Simulation summary

compound & symmetry & method & result & measured \\
\hline
ordered GaSb$_{0.5}$As$_{0.5}$ & I$\bar{4}$2d & r2SCAN+rVV10 & density 5.51 g/cm³; energy above competing phases 17 meV/atom; cohesive energy 3.29 eV/atom & - \\
LaAu$_{11}$Zn & C2/m & r²SCAN & density 15.97 g/cm³; energy above competing phases 16 meV/atom; cohesive energy 3.57 eV/atom; states at Fermi level 0.27 per eV per atom & - \\
BaCeI$_6$ & P$\bar{3}$1c & r2SCAN+rVV10 & density 4.55 g/cm³; energy above competing phases 102 meV/atom; cohesive energy 3.43 eV/atom & - \\
ZrCu$_5$Al$_7$ & Imm2 & r²SCAN & density 5.40 g/cm³; energy above competing phases 2 meV/atom; cohesive energy 4.22 eV/atom; states at Fermi level 0.22 per eV per atom & - \\
ScZr$_3$Co$_2$ & Cmme & r²SCAN & density 6.49 g/cm³; energy above competing phases 87 meV/atom; cohesive energy 5.24 eV/atom; states at Fermi level 0.89 per eV per atom & - \\
calcium titanium silicate (CaTiSiO$_5$) & C2/c & r²SCAN & density 3.54 g/cm³; energy above competing phases -28 meV/atom; cohesive energy 6.51 eV/atom & density 3.5 g/cm³ (titanite) \\
GdIrCu & Imma & r²SCAN & density 13.30 g/cm³; energy above competing phases -4 meV/atom; cohesive energy 5.57 eV/atom; states at Fermi level 0.47 per eV per atom & - \\
HfWO$_4$ & Cmmm & r2SCAN+rVV10 & density 9.86 g/cm³; energy above competing phases 205 meV/atom; cohesive energy 7.21 eV/atom; states at Fermi level 0.10 per eV per atom & - \\
Sr$_3$IrZn$_3$ & Imm2 & r²SCAN & density 5.60 g/cm³; energy above competing phases 18 meV/atom; cohesive energy 2.70 eV/atom; states at Fermi level 0.53 per eV per atom & - \\
Cu$_2$MoO$_5$ & C2/m & r2SCAN+U & density 4.69 g/cm³; energy above competing phases 28 meV/atom & - \\
La$_2$Ni$_4$GeSb$_3$ & P$\bar{4}$m2 & r²SCAN & density 8.13 g/cm³; energy above competing phases 13 meV/atom; cohesive energy 4.55 eV/atom; states at Fermi level 0.49 per eV per atom & - \\
Ca$_2$ScTaO$_6$ & P2$_1$/c & r²SCAN & density 5.48 g/cm³; energy above competing phases -31 meV/atom; cohesive energy 6.80 eV/atom & - \\